Computed values

compound	space group	method	calculated band-gap energy [eV]
CaBeAsP	P21/m	HSE06	0.64